Calculated properties

1. scandium hafnium nitride Sc5Hf3N8 in #166: r2SCAN meta-GGA formation energy from the elements -2.2 eV/atom
2. lead lutetium oxide Pb4Lu2O7 in #79, spin polarization neglected: r2SCAN meta-GGA formation energy from the elements -2.2 eV/atom
3. hafnium zirconium tantalum oxide Hf2Zr2Ta2O13 in #12: r2SCAN meta-GGA formation energy from the elements -3.5 eV/atom
4. ordered Ba0.25Sr0.75BeSi in #164: r2SCAN meta-GGA formation energy from the elements -0.3 eV/atom
5. InCuAs2Se6 in #159: r2SCAN meta-GGA formation energy from the elements -0.2 eV/atom
6. magnesium nickel platinum oxide MgNiPt2O6 in #146: r²SCAN+U formation energy from the elements -1.3 eV/atom
7. rubidium hafnium oxide Rb2HfO3 in #36: r2SCAN meta-GGA formation energy from the elements -2.6 eV/atom
8. yttrium thorium nitride YTh2N3 in #164: r2SCAN meta-GGA formation energy from the elements -1.8 eV/atom
9. cesium hafnium bismuth telluride CsHf3Bi4Te in #191: r2SCAN meta-GGA formation energy from the elements -0.4 eV/atom
10. TaLuPbSrO6 in #4: HSE06 hybrid DFT formation energy from the elements -2.8 eV/atom
11. In3O4 in Fd-3m: r²SCAN+rVV10 formation energy from the elements -1.7 eV/atom
12. Ca4SnO5 in I4/m: r²SCAN+rVV10 formation energy from the elements -2.8 eV/atom
13. AlLaBa3SiO8 in #7: r2SCAN meta-GGA formation energy from the elements -3.3 eV/atom
14. chalcopyrite CuBS2: r2SCAN meta-GGA formation energy from the elements -0.4 eV/atom
15. Lu2O6S in #15: r2SCAN meta-GGA formation energy from the elements -2.9 eV/atom
16. Mn5FeBi3Sb3 in R3: r2SCAN meta-GGA formation energy from the elements -0.1 eV/atom